Computed values

IrLa3 (Pnma), (100)-oriented surface, 7.3 Å film / PBEsol / work function Φ 3.0 eV
Ga3Ir4La2Sc (C222), Ru(Ir) (site 3 of 3), 1 in 12 / PBEsol / electronic density of states near the Fermi level (within about 0.4 eV) 0.569 states/eV per atom
Ca2O6PbSn (P21/c), (010)-oriented surface, 11.6 Å film / r2SCAN / surface energy γ 1.3 J m⁻²
Fr5Br2I3 (C2/m) / HSE06 / calculated VBM–CBM gap 4.5 eV